Calculated properties

Formula; Case; Functional; Remark; Stable charge with the Fermi level at the VBM of amorphous InGaZnO4 [e]; Stable charge with the Fermi level at the CBM of amorphous InGaZnO4 [e]
near-interface In_Si in an a-SiO2/a-InGaZnO4 stack; a-SiO2 side, 0.3 Å from interface 2, site with 4 O nearest neighbors; HISS; "one site in one model; shallow levels aren't counted"; 1; -1